Calculated properties

| compound | space group | system | method | remark | result | lab value |
|---|---|---|---|---|---|---|
| TiCuSn | P63mc | - | r²SCAN | the magnetic order is undecided | magnetic moment 0.0 μ_B/atom | - |
| V2Sc2O7(11-1) slab | No. 12 | - | r²SCAN+U+rVV10 | - | specific surface energy 1.0 J m⁻² | - |
| MgCl6(010) slab | No. 2 | - | r²SCAN+rVV10 | - | valence band maximum below the vacuum level 7.4 eV | - |
| half-Heusler RhTiSb | - | - | r²SCAN | - | average volume per atom 19 Å^3/atom | - |
| AlMnSi | No. 107 | - | HSE06's gap, shifted by Allen-Heine-Cardona theory (r²SCAN) and a learned potential's expansion (of a structure that only it relaxed) | - | band gap energy E_g at T = 300 K (phonons calculated with r2SCAN) 1.92 eV | - |
| YSbSe3 | P21/m | - | HSE06+D3 | - | formation energy from the elements -1.2 eV per atom | - |
| YVO4 | Cmcm | (112) surface | r²SCAN | - | specific surface energy 0.8 J m⁻² | - |
| Co6FeMn5 | No. 65 | - | r²SCAN | - | magnetic moment 2.1 μ_B/atom | - |
| GdH2Cl | No. 166 | - | r²SCAN+rVV10 | - | ρ 5.45 g/cm³; E_hull (compound itself excluded from the hull) -21 meV atom⁻¹; energy of cohesion 3.98 eV per atom | - |
| SnAgLa3S7 | No. 173 | - | r²SCAN+rVV10 | - | ρ 5.09 g/cm³; E_hull (compound itself excluded from the hull) -8 meV atom⁻¹; energy of cohesion 5.18 eV per atom | density = 5.158 g/cm³ (hexagonal, calculated from lattice parameters) |
| CoTe7S7O29(SO3) | P1 | - | r²SCAN | the magnetic order is undecided | magnetic moment 0.1 μ_B/atom | - |
| MgZr3N4 | I4/mmm | dilute Fe solute | GGA-PBEsol | - | ΔH_sol(Fe on Mg site) 1.39 eV; Mg-site substitutional solution enthalpy of Fe at solute saturation 1.39 eV; relaxation volume of Fe on the Mg site -1.3 Å³ | - |